DFT results

crystal	case	method	remark	result
CH3CH2CH2CH2 adsorbate on Ir(211)	-	rev-vdW-DF2	-	net adsorbate charge (Bader partitioning of the electron density) -0.12 e; ΔΦ upon adsorption (1 adsorbate per 1.09 nm²) -0.51 eV; highest harmonic vibrational frequency of the adsorbate 3005 1/cm
BH3 adsorbed on Mo(110) precovered with 10.7 O per nm²	1.12 nm² cell	rev-vdW-DF2	the layer has a lower arrangement that the search missed	net adsorbate charge (Bader partitioning of the electron density) -0.52 e; adsorption-induced work function change 0.06 eV; highest harmonic vibrational frequency of the adsorbate 2413 1/cm
OSiO adsorbate on Ru(0001)	-	rev-vdW-DF2	-	net adsorbate charge (Bader partitioning of the electron density) -0.62 e; ΔΦ upon adsorption (1 adsorbate per 1.02 nm²) 0.23 eV; highest harmonic vibrational frequency of the adsorbate 897 1/cm
CH2CH2I adsorbed on W(110)	-	rev-vdW-DF2	some starts fell apart, so it may be short-lived	net adsorbate charge (Bader partitioning of the electron density) -0.56 e; ΔΦ upon adsorption (1 adsorbate per 1.14 nm²) -0.85 eV; highest harmonic vibrational frequency of the adsorbate 3055 1/cm